Computed values

We ran HSE06 on Cu6HfWTe4Se4 [F-43m] and found that its calculated VBM–CBM gap is 1.41 eV.